DFT results

Q: What does r²SCAN give for a Zn atom (with a share of the trapped electrons; neighbours O at 1.93, 2.00 and 2.05 Å; nearest metal Zn at 2.59 Å; 1.72 Å from the defect) at an O vacancy (charge 0; the missing O was bonded to 1 In and 3 Zn; nearest metals Zn at 1.7 Å, Zn at 1.7 Å, Zn at 1.7 Å, In at 2.5 Å and In at 3.4 Å) in amorphous oxide of In and Zn in the atomic ratio 1:5 (remark: a learned potential made the glass)?
A: The increase in s-electron count within the atomic sphere relative to the same atom without the defect is 0.06.

Q: What does r²SCAN give for a Zn atom (with a share of the trapped electrons; neighbours O at 1.89 and 1.95 Å; nearest metal Zn at 2.56 Å; 1.77 Å from the defect) at an O vacancy with one H 3.7 Å away (charge -1; as H on metal; the missing O was bonded to 1 In and 2 Zn; the metals nearest to the vacant site are In at 1.7 Å, Zn at 1.8 Å, Zn at 1.9 Å, Zn at 2.5 Å and Zn at 3.2 Å) in low-density non-crystalline InGaZnO4 (mass density 5.24 g/cm³) (remark: a learned potential made the glass; metals trap two of the electrons, and in HSE06 such forms are almost never as stable as charge +1)?
A: The increase in s-electron count within the atomic sphere relative to the same atom without the defect is 0.08.

Task: estimate the r²SCAN result for an In atom (with a share of the trapped electrons; neighbours O at 2.23, 2.27, 2.32, 2.35 and 2.39 Å; nearest metal In at 2.86 Å; 1.78 Å from the defect) at an O vacancy with one H 3.2 Å away (charge -1; as H on metal; the missing O was bonded to 4 In; the metals nearest to the vacant site are In at 1.8 Å, In at 1.8 Å, In at 2.4 Å, In at 3.8 Å and In at 3.8 Å) in amorphous oxide of In and Ga in the atomic ratio 3:1 (remark: a learned potential made the glass; metals trap two of the electrons, and in HSE06 such forms are almost never as stable as charge +1).
Answer: increase in s-electron count within the atomic sphere relative to the same atom without the defect 0.11

Q: What does r²SCAN give for a Zn atom (with a share of the trapped electrons; neighbours O at 1.93, 2.01 and 2.05 Å; nearest metal Ga at 2.50 Å; 2.74 Å from the defect) at interstitial H (charge -1; as a hydroxyl; nearest metals Zn at 2.4 Å, Zn at 2.4 Å, Zn at 2.6 Å, Zn at 2.7 Å and Zn at 3.2 Å) in amorphous oxide of Ga and Zn in the atomic ratio 1:1 (remark: a learned potential made the glass; metals trap two of the electrons; includes a lasting rearrangement of the glass)?
A: The increase in s-electron count within the atomic sphere relative to the same atom without the defect is 0.05.

Q: What does r²SCAN give for an In atom (with a share of the trapped electrons; neighbours O at 2.15, 2.16, 2.19, 2.39 and 2.43 Å; nearest metal In at 2.84 Å; 3.07 Å from the defect) at interstitial H (charge -1; as a hydroxyl; nearest metals Zn at 2.7 Å, In at 2.7 Å, In at 3.1 Å, Zn at 3.2 Å and Ga at 3.3 Å) in amorphous oxide with a metal composition of In:Ga:Zn = 1:4:1 (remark: a learned potential made the glass; metals trap two of the electrons, and in HSE06 such forms are almost never as stable as charge +1)?
A: The increase in s-electron count within the atomic sphere relative to the same atom without the defect is 0.06.

Q: What does r²SCAN give for an In atom (with a share of the trapped electrons; neighbours O at 2.09, 2.17 and 2.23 Å; nearest metal Zn at 2.62 Å; 2.74 Å from the defect) at interstitial H (charge -1; as a hydroxyl; nearest metals Zn at 2.3 Å, Zn at 2.5 Å, Zn at 2.7 Å, In at 2.7 Å and In at 2.7 Å) in amorphous oxide of In and Zn in the atomic ratio 1:3 (remark: a learned potential made the glass; it may ionize in a larger cell; metals trap two of the electrons, and in HSE06 such forms are almost never as stable as charge +1)?
A: The increase in s-electron count within the atomic sphere relative to the same atom without the defect is 0.17.

Q: What does r²SCAN give for a Ga atom (with a share of the trapped electrons; neighbours O at 1.90, 1.92 and 1.98 Å; nearest metal In at 2.69 Å; 2.34 Å from the defect) at interstitial H (charge -1; as a hydroxyl; nearest metals Ga at 2.3 Å, In at 2.5 Å, Ga at 2.5 Å, In at 2.6 Å and In at 2.9 Å) in amorphous oxide with a metal composition of In:Ga:Zn = 3:2:1 (remark: a learned potential made the glass; metals trap two of the electrons, and in HSE06 such forms are almost never as stable as charge +1; includes a lasting rearrangement of the glass)?
A: The increase in s-electron count within the atomic sphere relative to the same atom without the defect is 0.11.

Task: estimate the r²SCAN result for a Ga atom (with a share of the trapped electrons; neighbours O at 1.86, 1.92 and 2.08 Å; nearest metal Zn at 2.40 Å; 2.67 Å from the defect) at an O vacancy holding one H (charge -1; as H on metal; the missing O was bonded to 3 In and 1 Ga; nearest metals In at 2.2 Å, In at 2.6 Å, Ga at 2.7 Å, In at 2.8 Å and In at 3.3 Å) in amorphous oxide with a metal composition of In:Ga:Zn = 5:1:6 (remark: a learned potential made the glass; it may ionize in a larger cell; metals trap two of the electrons, and in HSE06 such forms are almost never as stable as charge +1).
Answer: increase in s-electron count within the atomic sphere relative to the same atom without the defect 0.13